Computed values

LaAuO3 (Pnma), temperature: 300
functional: Boltzmann equation in PET-MAD, on a structure that the potential relaxed and DFT didn't
relative coherence contribution to the lattice thermal conductivity at 300 K (BTE, machine-learned potential): 4 %
fractional four-phonon scattering rate Γ4/Γ_tot of heat-carrying phonons at 300 K from the Boltzmann transport equation (BTE) using an ML interatomic potential: 5 %
phonon mean free path at 50% cumulative lattice thermal conductivity at 300 K (BTE, machine-learning potential): 20.0 nm

Cs2SiO2Te (Cmc2_1), temperature: 300
functional: Boltzmann equation in PET-MAD, on a structure that the potential relaxed and DFT didn't
relative coherence contribution to the lattice thermal conductivity at 300 K (BTE, machine-learned potential): 21 %
fractional four-phonon scattering rate Γ4/Γ_tot of heat-carrying phonons at 300 K from the Boltzmann transport equation (BTE) using an ML interatomic potential: 24 %
phonon mean free path at 50% cumulative lattice thermal conductivity at 300 K (BTE, machine-learning potential): 3.1 nm

Ca3Mg2Au2As4 (P-3m1), temperature: 300
functional: Boltzmann equation in PET-MAD, on a structure that the potential relaxed and DFT didn't
relative coherence contribution to the lattice thermal conductivity at 300 K (BTE, machine-learned potential): 8 %
fractional four-phonon scattering rate Γ4/Γ_tot of heat-carrying phonons at 300 K from the Boltzmann transport equation (BTE) using an ML interatomic potential: 13 %
phonon mean free path at 50% cumulative lattice thermal conductivity at 300 K (BTE, machine-learning potential): 7.5 nm

potassium sulfide (Pnma), temperature: 300
functional: Boltzmann equation in PET-MAD, on a structure that the potential relaxed and DFT didn't
relative coherence contribution to the lattice thermal conductivity at 300 K (BTE, machine-learned potential): 31 %
fractional four-phonon scattering rate Γ4/Γ_tot of heat-carrying phonons at 300 K from the Boltzmann transport equation (BTE) using an ML interatomic potential: 17 %
phonon mean free path at 50% cumulative lattice thermal conductivity at 300 K (BTE, machine-learning potential): 3.3 nm

lithium chromate (I-42d), temperature: 300
functional: Boltzmann equation in PET-OMat, on a structure that the potential relaxed and DFT didn't
relative coherence contribution to the lattice thermal conductivity at 300 K (BTE, machine-learned potential): 9 %
fractional four-phonon scattering rate Γ4/Γ_tot of heat-carrying phonons at 300 K from the Boltzmann transport equation (BTE) using an ML interatomic potential: 11 %
phonon mean free path at 50% cumulative lattice thermal conductivity at 300 K (BTE, machine-learning potential): 24.2 nm

LiTaS2 (P6_3/mmc), temperature: 300
functional: Boltzmann equation in PET-MAD, on a structure that the potential relaxed and DFT didn't
relative coherence contribution to the lattice thermal conductivity at 300 K (BTE, machine-learned potential): 2 %
fractional four-phonon scattering rate Γ4/Γ_tot of heat-carrying phonons at 300 K from the Boltzmann transport equation (BTE) using an ML interatomic potential: 17 %
phonon mean free path at 50% cumulative lattice thermal conductivity at 300 K (BTE, machine-learning potential): 23.6 nm

NaCa3SiAs (R3m), temperature: 300
functional: Boltzmann equation in PET-MAD, on a structure that the potential relaxed and DFT didn't
relative coherence contribution to the lattice thermal conductivity at 300 K (BTE, machine-learned potential): 5 %
fractional four-phonon scattering rate Γ4/Γ_tot of heat-carrying phonons at 300 K from the Boltzmann transport equation (BTE) using an ML interatomic potential: 7 %
phonon mean free path at 50% cumulative lattice thermal conductivity at 300 K (BTE, machine-learning potential): 26.2 nm

Cs2PbTe5 (I4/mcm), temperature: 300
functional: Boltzmann equation in PET-MAD, on a structure that the potential relaxed and DFT didn't
relative coherence contribution to the lattice thermal conductivity at 300 K (BTE, machine-learned potential): 29 %
fractional four-phonon scattering rate Γ4/Γ_tot of heat-carrying phonons at 300 K from the Boltzmann transport equation (BTE) using an ML interatomic potential: 12 %
phonon mean free path at 50% cumulative lattice thermal conductivity at 300 K (BTE, machine-learning potential): 8.1 nm